First-principles data

MACE-MPA-0 (machine-learned potential) predicts that MoRe4Ta2 in C2/m (remark: without LO-TO splitting) has a maximum zone-center phonon frequency (no LO-TO splitting) of 197 cm⁻¹.
PET-OMat-S (machine-learned potential) gives A15-type V3Ge (remark: without LO-TO splitting) a maximum zone-center phonon frequency (no LO-TO splitting) of 252 cm⁻¹.